Relaxed structures from a DFT study of Ni on W's site beside a vacancy of Se in free-standing monolayer 2H-WSe2

They can include metastable forms and reference structures, such as a clean host or a free molecule. Learned potentials proposed many of the starting structures, and made any amorphous part.

A slab (NiSe161W80, charge -2, net moment 2 μB), relaxed in r2SCAN+rVV10:
242
Lattice="29.6926 0 0 -14.8463 25.7145 0 0 0 19" pbc="T T F"
Se 3.376 1.895 7.785
Se 6.642 1.899 7.833
Se 9.919 1.9 7.832
Se 13.203 1.901 7.829
Se 16.489 1.901 7.829
Se 19.774 1.9 7.832
Se 23.05 1.899 7.833
Se 26.317 1.895 7.786
Se -1.662 4.767 7.795
Se 1.662 4.767 7.795
Se 8.26 4.765 7.831
Se 11.553 4.763 7.831
Se 14.846 4.763 7.83
Se 18.139 4.763 7.831
Se 21.433 4.765 7.831
Se -3.305 7.641 7.82
Se 3.305 7.641 7.82
Se 6.603 7.627 7.832
Se 9.901 7.624 7.832
Se 13.198 7.623 7.829
Se 16.495 7.623 7.83
Se 19.792 7.624 7.832
Se 23.09 7.627 7.832
Se -4.949 10.484 7.832
Se -1.647 10.478 7.829
Se 1.647 10.478 7.829
Se 4.949 10.484 7.832
Se 8.249 10.482 7.829
Se 11.548 10.482 7.829
Se 14.846 10.482 7.829
Se 18.145 10.482 7.829
Se 21.444 10.482 7.829
Se -6.596 13.336 7.828
Se -3.297 13.333 7.828
Se 0 13.333 7.83
Se 3.297 13.333 7.828
Se 6.596 13.336 7.829
Se 9.896 13.338 7.83
Se 13.196 13.34 7.829
Se 16.496 13.34 7.829
Se 19.796 13.338 7.829
Se -8.241 16.189 7.829
Se -4.942 16.187 7.828
Se -1.647 16.187 7.828
Se 1.647 16.187 7.828
Se 4.943 16.187 7.829
Se 8.241 16.189 7.829
Se 11.544 16.195 7.83
Se 14.846 16.199 7.832
Se 18.149 16.195 7.83
Se -9.883 19.042 7.83
Se -6.585 19.04 7.828
Se -3.292 19.04 7.828
Se 0 19.041 7.828
Se 3.292 19.041 7.828
Se 6.585 19.04 7.828
Se 9.883 19.042 7.831
Se 13.191 19.054 7.835
Se 16.501 19.054 7.835
Se -11.511 21.889 7.81
Se -8.223 21.894 7.835
Se -4.932 21.895 7.829
Se -1.644 21.896 7.828
Se 1.644 21.896 7.828
Se 4.932 21.895 7.829
Se 8.223 21.894 7.836
Se 11.511 21.889 7.811
Se 14.846 21.914 7.848
Se -9.85 24.74 7.82
Se 9.85 24.74 7.82
Se -6.57 24.753 7.83
Se -3.285 24.754 7.829
Se 0 24.755 7.829
Se 3.285 24.754 7.83
Se 6.57 24.753 7.83
Se 4.956 4.776 7.856
Se 24.736 4.775 7.857
Se 0 7.598 7.861
Se -13.169 24.796 7.907
Se 13.17 24.795 7.908
W 3.433 0.053 9.499
W 26.26 0.053 9.5
Se 0 1.589 9.498
W 4.993 2.836 9.499
W 24.699 2.836 9.5
W 8.28 2.859 9.497
W 11.562 2.856 9.496
W 14.846 2.856 9.495
W 18.13 2.856 9.496
W 21.413 2.859 9.497
W 1.924 2.972 9.5
W 27.769 2.972 9.501
W 0 5.659 9.5
W 6.62 5.728 9.497
W 9.906 5.717 9.495
W 13.2 5.718 9.494
W 16.493 5.718 9.495
W 19.786 5.717 9.496
W 23.072 5.728 9.497
W -3.28 5.766 9.499
W 3.28 5.766 9.499
W -4.95 8.582 9.496
W -1.667 8.583 9.497
W 1.667 8.583 9.497
W 4.95 8.582 9.496
W 8.252 8.581 9.495
W 11.551 8.578 9.494
W 14.846 8.577 9.494
W 18.142 8.578 9.494
W 21.441 8.581 9.495
W -6.6 11.436 9.494
W -3.295 11.434 9.495
W 0 11.431 9.495
W 3.295 11.434 9.495
W 6.601 11.436 9.494
W 9.898 11.434 9.494
W 13.197 11.435 9.493
W 16.496 11.435 9.493
W 19.795 11.434 9.494
W -8.244 14.287 9.494
W -4.945 14.285 9.494
W -1.649 14.286 9.494
W 1.649 14.286 9.494
W 4.945 14.285 9.494
W 8.244 14.287 9.494
W 11.545 14.29 9.494
W 14.846 14.292 9.493
W 18.147 14.29 9.493
W -9.888 17.138 9.494
W -6.588 17.138 9.494
W -3.293 17.138 9.494
W 0 17.138 9.494
W 3.293 17.138 9.494
W 6.589 17.138 9.495
W 9.888 17.138 9.495
W 13.192 17.146 9.495
W 16.501 17.146 9.494
W -11.524 19.999 9.496
W -8.228 19.986 9.495
W -4.936 19.991 9.495
W -1.645 19.993 9.494
W 1.645 19.993 9.494
W 4.936 19.991 9.495
W 8.228 19.986 9.496
W 11.524 19.999 9.497
W 14.846 20.002 9.496
W -13.119 22.807 9.498
W -9.875 22.839 9.497
W -6.57 22.85 9.496
W -3.286 22.848 9.495
W 0 22.85 9.495
W 3.286 22.848 9.495
W 6.57 22.85 9.497
W 9.875 22.839 9.498
W 13.119 22.807 9.498
Ni 14.846 24.948 9.498
W -8.21 25.697 9.498
W -4.925 25.707 9.496
W -1.642 25.71 9.495
W 1.642 25.71 9.495
W 4.925 25.707 9.497
W 8.21 25.697 9.498
Se 4.958 4.777 11.14
Se 24.735 4.777 11.141
Se 0 7.601 11.135
Se 14.846 21.912 11.147
Se -13.17 24.794 11.09
Se 13.169 24.795 11.091
Se 3.377 1.894 11.214
Se 6.644 1.899 11.163
Se 9.92 1.9 11.161
Se 13.204 1.901 11.161
Se 16.489 1.901 11.162
Se 19.772 1.9 11.161
Se 23.049 1.899 11.164
Se 26.315 1.894 11.215
Se -1.663 4.769 11.205
Se 1.663 4.769 11.204
Se 8.261 4.766 11.162
Se 11.554 4.764 11.159
Se 14.846 4.764 11.159
Se 18.138 4.764 11.16
Se 21.431 4.766 11.163
Se -3.306 7.643 11.175
Se 3.306 7.643 11.175
Se 6.604 7.629 11.16
Se 9.902 7.625 11.158
Se 13.198 7.624 11.158
Se 16.494 7.624 11.158
Se 19.791 7.625 11.158
Se 23.088 7.629 11.161
Se -4.95 10.486 11.158
Se -1.647 10.48 11.163
Se 1.647 10.48 11.163
Se 4.95 10.486 11.158
Se 8.25 10.483 11.16
Se 11.548 10.482 11.158
Se 14.846 10.482 11.157
Se 18.144 10.482 11.158
Se 21.443 10.483 11.16
Se -6.596 13.337 11.159
Se -3.297 13.334 11.16
Se 0 13.334 11.159
Se 3.297 13.334 11.16
Se 6.596 13.336 11.16
Se 9.896 13.338 11.158
Se 13.197 13.34 11.157
Se 16.496 13.34 11.157
Se 19.796 13.338 11.158
Se -8.24 16.189 11.159
Se -4.942 16.187 11.159
Se -1.647 16.187 11.16
Se 1.647 16.187 11.16
Se 4.942 16.187 11.16
Se 8.24 16.188 11.16
Se 11.544 16.194 11.159
Se 14.846 16.198 11.157
Se 18.149 16.194 11.158
Se -9.882 19.04 11.16
Se -6.584 19.039 11.161
Se -3.291 19.04 11.16
Se 0 19.04 11.16
Se 3.291 19.04 11.16
Se 6.584 19.039 11.162
Se 9.882 19.04 11.161
Se 13.191 19.053 11.157
Se 16.502 19.053 11.156
Se -11.511 21.887 11.184
Se -8.222 21.893 11.158
Se -4.931 21.894 11.162
Se -1.643 21.895 11.161
Se 1.643 21.896 11.161
Se 4.931 21.894 11.162
Se 8.222 21.893 11.158
Se 11.511 21.887 11.185
Se -9.849 24.738 11.177
Se 9.849 24.738 11.177
Se -6.569 24.752 11.164
Se -3.284 24.753 11.162
Se 0 24.755 11.161
Se 3.284 24.753 11.162
Se 6.569 24.752 11.164
